formula; case; method; remark; result
Ta in place of one Si atom 5.4 Å below the Sc-terminated ScSi(010) surface; axes c < a < b; rev-vdW-DF2; "this method missed its lab check on pure metals; run without spin, though it may be magnetic"; substitutional energy of Ta at the Si site (μ_Ta and μ_Si from the pure solids) 3.87 eV
Si in place of one Ni atom 1.4 Å below the Al-terminated NiAl(100) surface; -; rev-vdW-DF2; "this method missed its lab check on pure metals; the clean slab may be magnetic; metastable, as the impurity lies over 1 eV lower away from the site"; Si-on-Ni substitutional formation energy E_form with chemical potentials from the elemental solids (Ni ferromagnetic) 1.91 eV
substitutional Pd at the Ti site 3.1 Å below the Si/Ti-terminated TiSi(210) surface; b shortest, a longest axis (b < c < a); r²SCAN+rVV10 on rescaled rev-vdW-DF2 geometries; the same calculation in rev-vdW-DF2 missed its lab check on pure metals; "substitutional energy of Pd at the Ti site (μ_Pd and μ_Ti from the pure solids) 1.79 eV; E_segr from a like site at 5.1 Å depth to this site (negative if exothermic) -0.14 eV"
In on Nb's site in amorphous Ni60Nb40; mean over sites; DFT-r2SCAN; "not checked against measurements; a learned potential made the glass; only 2 sites gave a value"; substitution energy relative to bulk In and bulk Nb 0.16 eV
Si-terminated MnP-type RhSi(011) with Pd substituted for one Rh atom 3.3 Å below the surface; indexed with b < a < c; BEEF-vdW on rescaled rev-vdW-DF2 geometries; the same calculation in rev-vdW-DF2 missed its lab check on pure metals; substitutional energy of Pd at the Rh site (μ_Pd and μ_Rh from the pure solids) 0.50 eV
substitutional As on the Ti site 4.5 Å below the Si-terminated C49-TiSi2(021) surface; axes a < c < b, As relaxes off the site; r²SCAN+rVV10 on rescaled rev-vdW-DF2 geometries; "the same calculation in rev-vdW-DF2 missed its lab check on pure metals; the real surface would probably be partly covered by its own adatoms; metastable, as a structure with a displaced host atom lies lower"; ΔE_sub (As from AsH3(g) − 3/2 H2(g), Ti to Ti(s)) 4.16 eV
Mg substituted for one Si atom 0.6 Å below the Si-terminated hexagonal MoSi2(10-11) surface; -; BEEF-vdW on rescaled rev-vdW-DF2 geometries; the same calculation in rev-vdW-DF2 missed its lab check on pure metals; "substitutional energy of Mg at the Si site (μ_Mg and μ_Si from the pure solids) 0.04 eV; E_segr from a like site at 4.5 Å depth to this site (negative if exothermic) -1.33 eV"
substitutional Mo on the Ta site 0.9 Å below the N-terminated ε-TaN(10-11) surface; -; r²SCAN+rVV10 on rescaled rev-vdW-DF2 geometries; the same calculation in rev-vdW-DF2 missed its lab check on pure metals; "substitutional energy of Mo at the Ta site (μ_Mo and μ_Ta from the pure solids) 1.37 eV; E_segr from a like site at 3.3 Å depth to this site (negative if exothermic) 0.03 eV"
Y on Cu's site in amorphous Cu50Ta50; mean over sites; DFT-r2SCAN; "not checked against measurements; a learned potential made the glass; only 2 sites gave a value"; substitution energy relative to bulk Y and bulk Cu 1.60 eV
substitutional Ta at a lattice site 3.4 Å below the ferromagnetic Ni(100) surface; -; r²SCAN+rVV10 on rescaled rev-vdW-DF2 geometries; the same calculation in rev-vdW-DF2 missed its lab check on pure metals; "Ta-on-Ni substitutional formation energy E_form with chemical potentials from the elemental solids (Ni ferromagnetic) -0.49 eV; E_segr from a like site at 5.2 Å depth to this site (negative if exothermic) 0.09 eV"
Zr at an W site in a-Ni55W45; avg. over sites; PBEsol on r²SCAN geometries; "not checked against measurements; a learned potential made the glass; only 1 site gave a value"; substitution energy relative to bulk Zr and bulk W -0.69 eV
one Rh-for-Si substitution 0.4 Å deep in ZrSi2(021) with Si termination; lattice constants c < a < b, Rh shifts off the site in the relaxed structure; BEEF-vdW on rescaled rev-vdW-DF2 geometries; the same calculation in rev-vdW-DF2 missed its lab check on pure metals; "substitutional energy of Rh at the Si site (μ_Rh and μ_Si from the pure solids) -1.08 eV; E_segr from a like site at 5.3 Å depth to this site (negative if exothermic) -1.53 eV"